First-principles data

MgZn<sub>3</sub>O<sub>4</sub> (space group Cm, No. 8) (temperature: 300, grain: 20, mass of: Mg, mass: 65.4) was studied in Boltzmann equation in r²SCAN+rVV10, with Mg's mass set to 65.4, where its mean LTC at 300 K and 20 nm grain size from BTE calculations with the r2SCAN meta-GGA after changing one element's atomic mass equals 9.70 W/m-K.

Within Boltzmann equation in r²SCAN, with Zn's mass set to 112.4, Mg<sub>2</sub>ZnO<sub>3</sub> (space group P-3m1, No. 164) (temperature: 300, grain: 20, mass of: Zn, mass: 112.4) is found to have a mean LTC at 300 K and 20 nm grain size from BTE calculations with the r2SCAN meta-GGA after changing one element's atomic mass of 5.95 W/m-K.

Within Boltzmann equation in r²SCAN, with Ba's mass set to 20, BaGa<sub>2</sub>SiS<sub>6</sub> (space group P1, No. 1) (temperature: 300, grain: 20, mass of: Ba, mass: 20.0) is found to have a mean LTC at 300 K and 20 nm grain size from BTE calculations with the r2SCAN meta-GGA after changing one element's atomic mass of 1.03 W/m-K.

kesterite Cu<sub>2</sub>BeSnSe<sub>4</sub> (temperature: 300, grain: 20, mass of: Be, mass: 65.0) was studied in Boltzmann equation in r²SCAN+rVV10, with Be's mass set to 65, where its mean LTC at 300 K and 20 nm grain size from BTE calculations with the r2SCAN meta-GGA after changing one element's atomic mass equals 1.56 W/m-K.

chalcopyrite CdSiAs2 (space group I-42d) (temperature: 300, grain: 20, mass of: Cd, mass: 24.3) was studied in Boltzmann equation in r²SCAN+rVV10, with Cd's mass set to 24.3, where its mean LTC at 300 K and 20 nm grain size from BTE calculations with the r2SCAN meta-GGA after changing one element's atomic mass equals 3.17 W/m-K.

Within Boltzmann equation in r²SCAN, with As's mass set to 50.9, scheelite-type YAsO<sub>4</sub> (space group I4<sub>1</sub>/a, No. 88) (temperature: 300, grain: 20, mass of: As, mass: 50.9) is found to have a mean LTC at 300 K and 20 nm grain size from BTE calculations with the r2SCAN meta-GGA after changing one element's atomic mass of 4.62 W/m-K.

CdZnSi<sub>2</sub>P<sub>4</sub> (space group I-4, No. 82) (temperature: 300, grain: 20, mass of: Si, mass: 89.0) was studied in Boltzmann equation in r²SCAN, with Si's mass set to 89, where its mean LTC at 300 K and 20 nm grain size from BTE calculations with the r2SCAN meta-GGA after changing one element's atomic mass equals 2.93 W/m-K.

Within Boltzmann equation in r²SCAN, with K's mass set to 133, DyKTe2 (space group R-3m, #166) (temperature: 300, grain: 20, mass of: K, mass: 133.0) is found to have a mean LTC at 300 K and 20 nm grain size from BTE calculations with the r2SCAN meta-GGA after changing one element's atomic mass of 1.12 W/m-K.